DFT results

Task: estimate the r2SCAN-L result for YNi2Ga (space group R-3m).
Answer: N(E) within ~0.2 eV of EF 0.610 states/eV per atom and average vF 4.888 10⁵ m/s